First-principles data

Crystal  Space group  System  Functional  Remark  Result
TiHfSi2  Cmmm, #65  -  LDA  -  volume 15 Å3/atom
Cu3AuMg2  R-3m, #166  under biaxial strain of +1.5% in the (0001) plane, other dimensions fixed  PBE  -  density of states within about 0.2 eV of the Fermi energy 0.424 states/eV per atom; energy relative to the unstrained structure 4.245 meV per atom; average of the two in-plane principal stresses (tension taken as positive) 2.964 GPa
CuAu-ordered AlGaAs2  -  -  PBE  doubtful  static dielectric constant κ 14
InAlN2  P3m1  -  PBEsol  -  volume 13 Å3/atom
MoNb3Se6Te2  Pm, #6  -  LDA  doubtful  density of states within about 0.4 eV of the Fermi energy 0.624 states/eV per atom
VInP2Cl2  P-6m2, #187  -  PBE+D3(BJ)  -  density 3.832 g cm⁻³; average nearest-neighbor distance ⟨d_NN⟩ 2.551 Å; a-axis length 3.623 Å; c 11.39 Å; Cl-site bond length averaged over the 3 nearest neighbours 2.800 Å
antifluorite Li2Se  Fm-3m, #225  -  PBE+D3  without LO-TO splitting  highest Γ-point phonon frequency 377 cm⁻¹
ZrW2NbSe8  P3m1, #156  -  PBE+D3(BJ)  -  formation enthalpy -0.7 eV/atom